{"formula": "AuSn2Sb2", "sg": "Aea2", "case": "1/1 superlattice", "xc": "LDA", "remark": "doubtful", "density of states within about 0.4 eV of the Fermi energy [states/eV per atom]": 0.487}
{"formula": "LaYGe4", "sg": "P6/mmm", "case": "1/1 superlattice", "xc": "PBEsol", "density of states within about 0.4 eV of the Fermi energy [states/eV per atom]": 0.495}
{"formula": "NbMoTiVSi4", "sg": "Pmm2", "case": "1/1 superlattice", "xc": "r2SCAN", "density of states within about 0.4 eV of the Fermi energy [states/eV per atom]": 0.507}
{"formula": "NiAuZn2", "sg": "P4/mmm", "xc": "LDA", "density of states within about 0.4 eV of the Fermi energy [states/eV per atom]": 0.382}
{"formula": "Cu3Se2", "sg": "P4mm", "xc": "PBEsol", "density of states within about 0.4 eV of the Fermi energy [states/eV per atom]": 0.465}
{"formula": "La2SbO2", "sg": "I4/mmm", "xc": "MS2", "remark": "doubtful", "density of states within about 0.4 eV of the Fermi energy [states/eV per atom]": 0.175}
{"formula": "ordered TiSi0.5Ge0.5", "sg": "Pmmm", "xc": "r2SCAN", "density of states within about 0.4 eV of the Fermi energy [states/eV per atom]": 0.571}
{"formula": "SrLaPd4Ge4", "sg": "Pmmn", "case": "2 + 2 superlattice", "xc": "PBE", "density of states within about 0.4 eV of the Fermi energy [states/eV per atom]": 0.602}
{"formula": "Cu3PdN", "sg": "Pm-3m", "xc": "PBE", "density of states within about 0.4 eV of the Fermi energy [states/eV per atom]": 0.142}
{"formula": "MnP-type PdSi", "sg": "Pnma", "xc": "PBE", "density of states within about 0.4 eV of the Fermi energy [states/eV per atom]": 0.258}
{"formula": "Co2Zn2O2TeSe", "sg": "P3m1", "case": "1/1 superlattice", "xc": "PBE", "remark": "doubtful: the average over energy may be far from the value at the Fermi level itself, and can even change the other way", "density of states within about 0.4 eV of the Fermi energy [states/eV per atom]": 0.611}
{"formula": "NbMoSe4", "sg": "Cm", "xc": "PBE+D3(BJ)", "remark": "doubtful", "density of states within about 0.4 eV of the Fermi energy [states/eV per atom]": 0.478}